Task: estimate the r2SCAN result for a Ga atom (with a share of the trapped electrons; neighbours O at 1.94, 2.00, 2.01 and 2.25 Å; nearest metal Ga at 3.10 Å; 1.8 Å from the defect) at an O vacancy (charge 0; the missing O was bonded to 1 In, 1 Ga and 1 Zn; nearest metals Ga at 1.8 Å, In at 2.1 Å, Zn at 2.4 Å, Ga at 2.8 Å and Ga at 3.2 Å) in amorphous form of InGaZnO4 (remark: a learned potential made the glass; it may ionize in a larger cell).
Answer: gain of s electrons in the atom's sphere (relative to the same atom without the defect) 0.14